Calculated properties

the reaction H2* + Cl* → HCl* + H* on Si-terminated MnP-type RhSi(011) (axes b < a < c) by RPBE//rev-vdW-DF2 -> activation energy relative to the separately adsorbed reactants 1.13 eV
reaction Cu(P(CH3)3)(Cp)* + H* → Cu(P(CH3)3)* + CpH* on Al-terminated θ-CuAl2(001) by r2SCAN+rVV10//rev-vdW-DF2 (remark: the same calculation in rev-vdW-DF2 missed its lab check; only an estimate, as no saddle converged) -> activation energy relative to the separately adsorbed reactants 0.09 eV
conversion of adsorbed NH3 and adsorbed bromine into adsorbed NH2 and adsorbed HBr on Al/Sc-terminated Al3Sc(111) by rev-vdW-DF2 (remark: this method missed its lab check) -> activation energy relative to the separately adsorbed reactants 1.59 eV
reaction Ru(dmpd)2* + H* → Ru(dmpd)* + Hdmpd* on Ru(0001) precovered with 5.0 H per nm², 1.59 nm² cell, Hdmpd: 2,4-dimethyl-1,3-pentadiene, dmpd: 2,4-dimethylpentadienyl by optB88-vdW//rev-vdW-DF2 (remark: the same calculation in rev-vdW-DF2 missed its lab check on clean surfaces' barriers; the search may have missed a lower arrangement of the layer; the barrier may be too low, as DFT didn't follow the whole path; DFT didn't follow the whole path) -> activation energy relative to the separately adsorbed reactants 1.05 eV
step MoO2Br2* + B* → MoO2Br* + BBr* on Mo(110) with a preadsorbed B coverage of 23.2 nm⁻², simulation cell of 1.12 nm² in the surface plane by rev-vdW-DF2 (remark: this method missed its lab check on clean surfaces' barriers; only an estimate, as no saddle converged; the top lies below the separated reactants or products) -> activation energy relative to the separately adsorbed reactants -0.05 eV
conversion of adsorbed TiBr4 and adsorbed AlI2 into adsorbed AlBrI2 and adsorbed TiBr3 on Al-terminated Al3Ti(110) by rev-vdW-DF2 (remark: this method missed its lab check; the program warned about an electronic state; further bonds break past the saddle) -> activation energy relative to the separately adsorbed reactants 0.30 eV
reaction RhCl(PF3)2* + Si* → Rh(PF3)2* + SiCl* on the Rh(111) surface by RPBE//rev-vdW-DF2 (remark: the saddle is only one stage's, and another may be higher; DFT didn't follow the whole path) -> activation energy relative to the separately adsorbed reactants 0.21 eV
the reaction IrF6* + H* → IrF5* + HF* on Ir(211) by optB88-vdW//rev-vdW-DF2 (remark: the same calculation in rev-vdW-DF2 missed its lab check; only an estimate, as no saddle converged) -> activation energy relative to the separately adsorbed reactants 1.09 eV